Computed values

| Compound | Space group | Case | Theory | Result |
|---|---|---|---|---|
| CdBeSeTe | Pmm2 | biaxially strained by +0.5% in the (100) plane | HSE | longest Te–X distance (X = first-shell neighbor) 2.467 Å; perpendicular strain ε_⊥ along the (100) normal -0.361 % |
| HfTeSe | C2/m | under an applied pressure of 2 GPa | r2SCAN+D3(BJ) | longest Te–X distance (X = first-shell neighbor) 2.870 Å; volumetric change -5.931 % |